DFT results

Within PET-MAD-S 1.6 (machine-learned potential), ordered Ta₀.₅Nb₀.₅P (#44) (-1% (010) biaxial strain) is found to have an E(ε) − E(0) of 3.201 meV/atom and a mean biaxial stress (tension positive) of -3.166 GPa.